ordered Sn₀.₅Si₂.₅N₄ (space group F4̄3m, #216) by SevenNet-0+D3(BJ) (machine-learned potential) -> formation energy -0.8 eV atom⁻¹
Ba₂CaO₆Ta (space group C2/m, #12) by MS2 (remark: doubtful: it includes the strain energy of another functional's geometry) -> formation energy -3.0 eV atom⁻¹